Co2Rh2IrPt2 in C2/m
functional: DFT-r2SCAN
elastic constant (C46): 4.3 GPa